r2SCAN predicts that Cd2LiRb3F9 (P-3m1) has a ΔE_f of -2.63 eV/atom.